DFT results

Crystal; Symmetry; Case; Method; Remark; Result
non-crystalline In–Ga–Zn oxide with [In]:[Ga]:[Zn] = 1:1:2; -; "Zn atom (bonded to 5 O; 3.50 Å from the defect) at an O vacancy (charge +2; the missing O was bonded to 2 In and 2 Zn; nearest metals Zn at 1.8 Å, In at 2.3 Å, In at 2.3 Å, Zn at 2.8 Å and Ga at 3.3 Å)"; r²SCAN; "such values missed their lab check; a learned potential made the glass"; "⁶⁷Zn quadrupolar coupling constant C_Q -24.9 MHz; ηQ 0.83"
trigonal Te; P3₁21, #152; interstitial N atom, in the growth that favours it most, with chemical potentials relative to the elements of -1.03 eV for N; r2SCAN+rVV10 with HSE06 band edges; "an unsure finite-size correction; a lower state may be missing; the defect may not keep this charge in a larger cell; not checked against measurements"; formation energy in the -3 charge state with the Fermi level at the valence band maximum 5.88 eV
diamond cubic Si; -; C-Bi pair (C_Si–Bi_Si), charge 0, spin 1/2, about C3v symmetry, nucleus: C with 3 Si at 1.93 Å and 1 Bi at 2.60 Å, part of the defect and with the most spin; r2SCAN on HSE06 geometries; in a test radical the isotropic part was over 25% off the all-electron value; "isotropic ¹³C hyperfine coupling constant 134 MHz; ¹³C anisotropic hyperfine parameter b (A∥ = a + 2b) 27.0 MHz"
Si-doped polar orthorhombic Hf₀.₇₅Zr₀.₂₅O₂ (Pca2₁) with Si on 3.12% of cation sites; -; stress-free, one quasi-random Hf23Zr8SiO64 cell, uniform polarization reversal with the polar and spacer layers swapping roles; r2SCAN+rVV10; another path to the same state is lower; "volume per cation at the transition state 35.09 Å^3; theoretical energy band gap (at the transition state) 5.09 eV"
reaction H2* + Cl* → HCl* + H* on Al-terminated γ-TiAl(110) precovered with 11.0 Cl per nm²; -; 1.37 nm² cell; harmonic transition-state theory on r2SCAN+rVV10//rev-vdW-DF2; "the same calculation in rev-vdW-DF2 missed its lab check on clean surfaces' barriers; the surface itself rearranges; the layer rearranges into a lower form than its reference; the layer has a lower arrangement that the search missed; the barrier may be too high, as the path starts above the reactants' lowest state; may include a further rebuilding of the surface; the layer is metastable; the slab's lower magnetic state isn't used"; "common logarithm of the rate constant of the forward reaction in s⁻¹ per site, at 200 °C and unit coverages -21.9; common logarithm of the rate constant of the forward reaction in s⁻¹ per site, at 300 °C and unit coverages -16.4; common logarithm of the rate constant of the forward reaction in s⁻¹ per site, at 400 °C and unit coverages -12.5"
amorphous In-Zn-O with In:Zn = 5:1; -; "In atom (bonded to 6 O; 2.62 Å from the defect) at an O vacancy holding two H (charge +2; as one H on metal and a hydroxyl; the missing O was bonded to 3 In; nearest metals In at 2.0 Å, In at 2.1 Å, In at 2.3 Å, Zn at 3.4 Å and In at 3.6 Å)"; r²SCAN; "such values missed their lab check, which had only other elements; a learned potential made the glass"; "nuclear quadrupole interaction constant C_Q(¹¹⁵In) -255 MHz; ηQ 0.87"
Ba/W-codoped Hf₀.₅Zr₀.₅O₂ in the antipolar Pbca phase, 6.25 cation% Ba and 6.25 cation% W; -; stress-free, one quasi-random Hf14Zr14Ba2W2O64 cell; HSE06 on r2SCAN+rVV10 geometries; not checked against measurements; theoretical energy band gap (counting any defect levels) 3.43 eV
Ti occupying Ni sites at a symmetric tilt boundary in CsCl-type NiAl (Σ = 5, boundary plane (210), tilt axis [001]); -; 1.36 solute atoms per nm²; LAK + Landauer transport; "the same calculation in r2SCAN missed its lab check on pure metals' clean boundaries; may not be converged"; "change in specific resistance relative to the clean grain boundary 0.363 fΩ m²; area-normalized resistance 1.21 fΩ m²; mean electron reflection probability 55.2 %; Landauer–Büttiker conductance per unit area 0.4545 ×10¹⁵ S/m²"
m-HfO₂(1̄11) carrying 2.3 terminal OH/nm², 2.3 bridging OH/nm² and 2.3 H₂O/nm²; -; reaction O-H* + MgCp2 → O-Mg(C5H5)* + CpH (first ligand exchange), 1.31 nm² cell; RPBE//r2SCAN+rVV10; not checked against measurements; "energy change on going from the separated reactants to the separated products -0.57 eV; pre-desorption reaction energy, from separated reactants to adsorbed products -0.29 eV; ΔE_des of the gaseous product -0.27 eV"
AlN(101̄0) with every surface Al capped by one NH₂ and every surface N by one H; -; reaction N-H* + ZrCl4 → N-ZrCl3* + HCl (first ligand exchange), 0.93 nm² cell; RPBE//r2SCAN+rVV10; "not checked against measurements; other bonds change too"; "final-state energy with the by-product desorbed, referenced to the isolated reactants 0.55 eV; pre-desorption reaction energy E_rxn (vs. separated reactants) -0.26 eV; energy required to desorb the gaseous product 0.82 eV"
monoclinic ZrO₂; -; F-Cl pair (F_O–Cl_O), charge -1, spin 1/2, on the O site with 3 Zr at a mean 2.09 Å and the O site with 3 Zr at a mean 2.09 Å, about C1 symmetry, nucleus: Zr with 6 O at 2.09 to 2.37 Å and 1 Cl at 2.49 Å, with the most spin; r2SCAN on HSE06 geometries; this charge is never the stable one; net spin within the atom's Voronoi cell 0.288 electrons
Ir(hfac)(CO) adsorbed on Ir(100); -; hfac: hexafluoroacetylacetonate; RPBE//rev-vdW-DF2; "the same calculation in rev-vdW-DF2 missed its lab check; a bond is so stretched that an adsorbate may be little more than its pieces"; energy of formation from Ir(s), CH₄(g), H₂O(g), HF(g) and H₂(g) 12.98 eV